Calculated properties

formula; space group; case; functional; remark; result
MgCd4ZnS6; Pm; -; MACE-MPA-0 (machine-learned potential); -; Debye temperature from elastic wave velocities 237.3 K
WTi3C4; R-3m; Zr substituting for Ti (site 2 of 2), 1 in 12; LDA; doubtful: it includes the strain energy of another functional's geometry; ΔE_sub 0.62 eV
BAl3As4; Amm2; Zn substituting for B, 1 in 4; PET-OMAD-S+D3(BJ) (machine-learned potential); -; ΔE_sub -1.35 eV
Pt2Ge; No. 157; -; LAK; -; electronic density of states near the Fermi level (within about 0.4 eV) 0.199 states/eV per atom